First-principles data

Compound, Space group, System, Functional, Remark, Surface energy [J/m^2], observed
Cd3Zn3TeS2Se3, P31m, "(10-10) surface, 12.6 Å film", LDA, doubtful: it includes the strain energy of another functional's geometry, 0.47, -
NaMoO2, R-3m, "(11-20) surface, 7.1 Å film", PBEsol, -, 1.31, -
orthorhombic PdAuSn₈, "C222, no. 21", "(010) surface plane, 17.3 Å film", PET-OMat-S (machine-learned potential), -, 0.30, -
orthorhombic Ga₃As₂Sb, "Imm2, no. 44", "(010) surface plane, 12.5 Å film", PBE, -, 0.56, -
orthorhombic FeBiI, "Pmn2₁, no. 31", "(100) surface plane, 9.3 Å film", PBEsol, -, 0.53, -
copper, -, "(110) surface plane, 8.8 Å film", LDA, doubtful: it includes the strain energy of another functional's geometry, 2.29, Cu (Fm-3m): mean surface energy = 1.72 J/m² (polycrystal)
monoclinic Pt₂S₂SeTe, "Cm, no. 8", "(010) surface plane, 7.5 Å film", r2SCAN, doubtful: it includes the strain energy of another functional's geometry, 1.06, -
orthorhombic scandium orthoniobate, "Pmn2₁, no. 31", "(100) surface plane, 6.8 Å film", PBE, doubtful: it includes the strain energy of another functional's geometry, 0.86, -
indium monoantimonide, -, "(110) surface plane, 9.2 Å film", LAK, doubtful: it includes the strain energy of another functional's geometry, 0.43, -
trigonal MgCd₂Te₃, "P3m1, no. 156", "(11-20) surface plane, 9.3 Å film", PBE, -, 0.23, -
monoclinic PtPdSi₂, "P2₁/m, no. 11", "(010) surface plane, 7.2 Å film", PBE, -, 1.38, -
MgCdTe2, R3m, "(11-20) surface, 9.2 Å film", PBEsol, -, 0.31, -
hexagonal LaHg₂, "P6/mmm, no. 191", "(11-20) surface plane, 7.5 Å film", r²SCAN+D4, doubtful: it includes the strain energy of another functional's geometry, 1.04, -
cubic LuReNiAl, "F-43m, no. 216", "(110) surface plane, 8.9 Å film", PBE+rVV10L, doubtful: it includes the strain energy of another functional's geometry, 1.37, -
NiCuAl2, P4/mmm, "(110) surface, 4.1 Å film", PBEsol, -, 1.51, -
B20 manganese silicide, -, "(001) surface plane, 8.9 Å film", PBE, doubtful: it includes the strain energy of another functional's geometry, 2.07, -
PbSnTe2, P4/mmm, "(110) surface, 19.4 Å film", RPBE, doubtful: it includes the strain energy of another functional's geometry, -0.08, -
iridarsenite (iridium diarsenide), -, "(010) surface plane, 6.1 Å film", r2SCAN, -, 1.37, -
anti-CdI2-type dititanium monoxide, -, "(10-10) surface plane, 5.2 Å film", PET-OMat-S (machine-learned potential), -, 2.11, -
W2GeSi3, Amm2, "(010) surface, 6.9 Å film", PBEsol, doubtful: it includes the strain energy of another functional's geometry, 2.36, -
orthorhombic HfTaSi, "Amm2, no. 38", "(010) surface plane, 3.5 Å film", PBE, -, 2.02, -
hexagonal MoPb₂, "P6₂22, no. 180", "(0001) surface plane, 7.6 Å film", r2SCAN, -, 0.78, -
Cd2P3I, C2/c, "(001) surface, 3.7 Å film", PBEsol, -, 0.42, -
tetragonal CsTlClBr, "P4mm, no. 99", "(110) surface plane, 10.3 Å film", PET-OMAD-S (machine-learned potential), -, 0.08, -